Simulation summary

With RPBE, we obtain for ordered AlAs0.75P0.25 in P-43m a m_e* of 0.32 m_e.

With GGA-PBE, we obtain for the (001) facet of BrSW in F-43m (15.1 Å thick film) a surface energy of 0.25 J m-2.

With LDA, we obtain for CoFeMnNi in Pmm2 a near-Fermi-level density of states (DOS, window half-width ≈ 0.2 eV) of 1.191 states/eV per atom, an average electron speed at the Fermi level of 2.278 10⁵ m/s, an electron spin polarization in an energy window around E_F of 32.33 % and a maximum atom-resolved spin moment of 2.345 μB.

With rev-vdW-DF2, we obtain for a 2D form of ordered SnPtSe3.5S0.5 (remark: doubtful) a VBM depth below vacuum of 5.76 eV.

With LDA, we obtain for Ga2PSb in P3m1 a calculated electronic band gap of 0.00 eV.

With MACE-MPA-0 (machine-learned potential), we obtain for the (001) facet of scheelite-type hafnium germanate (8.0 Å thick film) a surface energy of 0.89 J m-2.

With LDA, we obtain for the (11-20) facet of AsB2Sb in R3m (5.3 Å thick film) a work function of 5.49 eV.

With r2SCAN+SOC, we obtain for an indium-on-palladium substitution (InPd) (9-fold site) in Ge2IrNiPd2 in P4/nmm (In doping level: 25%) a near-Fermi-level density of states (DOS, window half-width ≈ 0.4 eV) of 0.320 states/eV per atom.

With r²SCAN, we obtain for a neutral carbon-site vacancy (VC) in lutetium nickel borocarbide (LuNi2B2C) in I4/mmm (30 atoms per supercell, pure elements as reference) (remark: doubtful: it includes the strain energy of another functional's geometry) an E_form of 0.81 eV.

Calculations on the (100) facet of silver orthothiophosphate (Ag3PS4) in Pmn21 (15.1 Å thick film) with PBE0@PBE yield an electron affinity χ of 3.28 eV.

Calculations on the (0001) facet of A-type lanthanum(III) oxide (6.2 Å thick film) with HSE06@PBE yield a calculated E_g (direct) of 5.468 eV. Experiment gives La2O3 (C-form, Ia-3) an optical gap of 5.6 eV (film, onset of strong absorption, UV absorption edge).

Calculations on a 2D form of ordered InSe0.75S0.25 in Pm (1L) with r2SCAN+D3(BJ) yield a formation energy from the elements of -0.63 eV per atom.

With GGA-PBEsol, we obtain for C3Ge2Si3 in Fmm2 a theoretical density of 4.189 g/cm3, a ⟨d_NN⟩ of 1.986 angstrom, an a of 6.664 angstrom, a b-axis length of 6.746 angstrom, a unit-cell edge length c of 9.367 angstrom and an average distance from Si to its 4 nearest neighbors of 2.095 angstrom.

Calculations on a sheet of BC15 (close pair) with GGA-PBEsol yield a calculated ε(lowest unoccupied) − ε(highest occupied) of 0.169 eV and a calculated maximum bandgap in the neighbourhood of the Fermi energy of 1.283 eV.

Calculations on CoAg2Cu in C2/m with GGA-PBEsol yield an a of 8.843 angstrom, a b-axis length of 2.680 angstrom, a unit-cell edge length c of 4.774 angstrom, a theoretical density of 10.06 g/cm3, a ⟨d_NN⟩ of 2.675 angstrom and a lattice angle β of the conventional cell of 99.23 degrees.

With GGA-PBE, we obtain for Bi substituting for Ag in Cr2AgTe4 in I41/amd (1 in 4) (remark: doubtful) a near-Fermi-level density of states (DOS, window half-width ≈ 0.4 eV) of 0.276 states/eV per atom and an electron spin polarization in an energy window around E_F of 40.37 %.

With SevenNet-l3i5+D3(BJ) (machine-learned potential), we obtain for Cd2MnS3 in P3m1 (remark: not the ground state) an elastic tensor component C44 of 10.48 GPa and a Voigt-Reuss-Hill Poisson ratio ν_VRH of 0.414.

Calculations on Nb5S2SeTe in Cm with PET-OMat-S (machine-learned potential) yield an average volume per atom of 18.8 A^3/atom.

With GGA-PBEsol, we obtain for Al substituting for Si (next to 2 Si, 4 Ti and 2 Zr) in ZrTi3Si8 in Amm2 (1 in 24) a near-Fermi-level density of states (DOS, window half-width ≈ 0.4 eV) of 0.276 states/eV per atom.

Calculations on the (010) facet of ordered AlP0.4As0.6 in Cm (7.9 Å thick film) with GGA-PBE yield a VBM depth below vacuum of 5.46 eV.

With PW91, we obtain for the (100) facet of As3GaIn2 in Imm2 (8.4 Å thick film) an electron affinity χ of 3.98 eV.

Calculations on a copper-on-zinc substitution (CuZn) in rutile zinc(II) fluoride in P42/mnm (1 out of 8) with MACE-MPA-0+D3(BJ) (machine-learned potential) yield an energy of substitution of 2.73 eV.

Calculations on the (100) surface of Cd2ZnS2Se in Imm2 (6.1 Å film) with MACE-MPA-0 (machine-learned potential) yield a surface energy of 0.36 J m-2.

Calculations on MgNa2S2 in P-4m2 with GGA-PBEsol yield a calculated electronic band gap of 2.75 eV.

Calculations on a 2D form of AsCd2I in P3m1 (1L) with HSE yield an electron affinity χ of 3.50 eV.

With GGA-PBE, we obtain for WC-type tantalum(IV) carbide in P-6m2 a near-Fermi-level density of states (DOS, window half-width ≈ 0.4 eV) of 0.720 states/eV per atom.

Calculations on Zr substituting for Hf in HfMoN2 in P-6m2 (25% Zr) with GGA-PBEsol yield a near-Fermi-level density of states (DOS, window half-width ≈ 0.4 eV) of 0.292 states/eV per atom.

Calculations on a 2D form of ordered Hf0.5Zr0.5Se2 in C2/m (thickness of 4 layers) with LDA yield a VBM depth below vacuum of 5.66 eV.

With rev-vdW-DF2, we obtain for Ge2SSe in Pmn21 (under +2.4% of biaxial strain in the (010) plane (on the ordered crystal's own axes)) an a of 3.877 angstrom, a b-axis length of 10.65 angstrom and a unit-cell edge length c of 4.458 angstrom.

With LDA, we obtain for the (110) surface of rock-salt CdS in Fm-3m (9.5 Å film) (remark: doubtful: it includes the strain energy of another functional's geometry) a surface energy of 0.86 J m-2.

With HSE, we obtain for a sheet of ZrSSe in P3m1 (2 layers) (remark: doubtful) a VBM depth below vacuum of 6.14 eV.

With GGA-PBEsol, we obtain for the (010) facet of HfN3NbTi in Imm2 (4.4 Å thick film) a surface energy of 1.58 J m-2.